With r2SCAN+rVV10, we obtain for Hf(NEtMe)4 adsorbed on bare monoclinic HfO2(-111) (coverage 0.76 per nm², intact) a closest bonding distance of adsorbate C to surface Hf of 2.88 Å, a closest bonding distance of adsorbate Hf to surface O of 2.15 Å, a closest bonding distance of adsorbate N to surface Hf of 2.30 Å, a closest bonding distance of adsorbate H to surface Hf of 2.24 Å, a largest Hf-N bond length change upon adsorption of 0.261 Å and a largest C-N bond length change upon adsorption of 0.028 Å.